First-principles data

Ni6SiSb (space group P4/mmm)
functional: r²SCAN
electronic density of states N(EF) with SO coupling: 0.46 per eV per atom

BaAgZnSn2 (space group I-4m2)
functional: r²SCAN
electronic density of states N(EF) with SO coupling: 0.31 per eV per atom

HgMnIO6 (space group C2)
functional: r²SCAN
electronic density of states N(EF) with SO coupling: 0.09 per eV per atom

UB12 (space group Fm-3m)
functional: r²SCAN
electronic density of states N(EF) with SO coupling: 0.30 per eV per atom

RhPd3Pt4 (space group I4/mmm)
functional: r²SCAN
electronic density of states N(EF) with SO coupling: 1.56 per eV per atom

YHfIn (space group P4/nmm)
functional: r²SCAN
electronic density of states N(EF) with SO coupling: 0.60 per eV per atom

Y2Ir2Ga (space group C2/c)
functional: r²SCAN
electronic density of states N(EF) with SO coupling: 0.63 per eV per atom

ZrAuGa (space group P63mc)
functional: r²SCAN
electronic density of states N(EF) with SO coupling: 0.30 per eV per atom

Ba6IrAg3 (space group P21/c)
functional: r²SCAN
electronic density of states N(EF) with SO coupling: 0.61 per eV per atom

MnNi2Pt8 (space group C2/m)
functional: r²SCAN
electronic density of states N(EF) with SO coupling: 0.86 per eV per atom
cohesive energy including spin-orbit coupling: 5.07 eV atom⁻¹

CoRh2Ir (space group Pmmm)
functional: r²SCAN
electronic density of states N(EF) with SO coupling: 1.15 per eV per atom
cohesive energy including spin-orbit coupling: 5.36 eV atom⁻¹

RbBi2 (space group Fd-3m)
functional: r2SCAN+rVV10
electronic density of states N(EF) with SO coupling: 0.39 per eV per atom